the gas-phase dissociative electron attachment e⁻ + Ru(allyl)2(cod) → Ru(allyl)2⁻ + cod, cod: 1,5-cyclooctadiene
functional: B2GP-PLYP-D3(BJ)//ωB97X-D3(BJ)
remark: not checked against measurements
thermodynamic energy threshold E_thr at 0 K: 1.67 eV

the gas-phase dissociative ionization e⁻ + MoCl(CO)3 → MoCl(CO)2 + CO⁺ + 2 e⁻
functional: r²SCAN-D4//ωB97X-D3(BJ)
remark: not checked against measurements; a ground state's spin is unsure
thermodynamic energy threshold E_thr at 0 K: 15.98 eV

dissociative electron ionisation of an isolated TaF3Cl molecule into TaF3⁺, atomic chlorine and 2 outgoing electrons
functional: r²SCAN-D4//ωB97X-D3(BJ)
remark: not checked against measurements
thermodynamic energy threshold E_thr at 0 K: 12.41 eV

electron-induced dipolar dissociation of gaseous TeHF into H⁻ and TeF⁺
functional: PBE0-D3(BJ)//ωB97X-D3(BJ)
remark: not checked against measurements
thermodynamic energy threshold E_thr at 0 K: 11.13 eV

the gas-phase dissociative ionization e⁻ + POF2 → POF + F⁺ + 2 e⁻
functional: CCSD(T)//ωB97X-D3(BJ)
remark: not checked against measurements
thermodynamic energy threshold E_thr at 0 K: 20.49 eV

the gas-phase dissociative ionization e⁻ + YO(OH) → YO + OH⁺ + 2 e⁻
functional: B2GP-PLYP-D3(BJ)//ωB97X-D3(BJ)
remark: not checked against measurements
thermodynamic energy threshold E_thr at 0 K: 17.47 eV

reaction MnH2(g) + e⁻ → MnH⁻(g) + H(g)
functional: CCSD(T)//ωB97X-D3(BJ)
remark: not checked against measurements
thermodynamic energy threshold E_thr at 0 K: 2.18 eV

gas-phase dissociative electron attachment e⁻ + C3H8 → iPr⁻ + H, parent molecule: propane
functional: PBE0-D3(BJ)//ωB97X-D3(BJ)
remark: not checked against measurements
thermodynamic energy threshold E_thr at 0 K: 4.37 eV

reaction AsO2Br(g) + e⁻ → AsO2⁻(g) + Br(g)
functional: r²SCAN-D4//ωB97X-D3(BJ)
remark: not checked against measurements
thermodynamic energy threshold E_thr at 0 K: -1.18 eV

the gas-phase dissociative ionization e⁻ + Sc(SH)2 → Sc(SH) + SH⁺ + 2 e⁻
functional: B2GP-PLYP-D3(BJ)//ωB97X-D3(BJ)
remark: not checked against measurements; a ground state's spin is unsure
thermodynamic energy threshold E_thr at 0 K: 14.13 eV

the gas-phase dissociative ionization e⁻ + AlCl2(OMe) → AlCl2 + OCH3⁺ (rearranged) + 2 e⁻
functional: r²SCAN-D4//ωB97X-D3(BJ)
remark: not checked against measurements
thermodynamic energy threshold E_thr at 0 K: 11.97 eV

gas-phase dissociative ionization e⁻ + GeCl3(OPh) → GeCl2(OPh) + Cl⁺ + 2 e⁻
functional: PBE0-D3(BJ)//ωB97X-D3(BJ)
remark: not checked against measurements
thermodynamic energy threshold E_thr at 0 K: 16.75 eV

the gas-phase dissociative electron attachment e⁻ + CH2ClCH2Cl → CH2ClCH2 + Cl⁻, parent molecule: 1,2-dichloroethane
functional: r²SCAN-D4//ωB97X-D3(BJ)
remark: not checked against measurements
thermodynamic energy threshold E_thr at 0 K: -0.20 eV

appearance of F⁺ from gaseous SnFCl under electron impact (co-products: SnCl + 2 e⁻)
functional: ωB97M-V//ωB97X-D3(BJ)
remark: not checked against measurements
thermodynamic energy threshold E_thr at 0 K: 22.50 eV

gas-phase dissociative ionization e⁻ + GaCpMe2 → GaCpMe + CH3⁺ + 2 e⁻
functional: r²SCAN-D4//ωB97X-D3(BJ)
remark: not checked against measurements
thermodynamic energy threshold E_thr at 0 K: 13.04 eV

H⁻ production by DEA to gas-phase HfHCl3 with HfCl3 as the neutral fragment
functional: ωB97M-V//ωB97X-D3(BJ)
remark: not checked against measurements
thermodynamic energy threshold E_thr at 0 K: 2.52 eV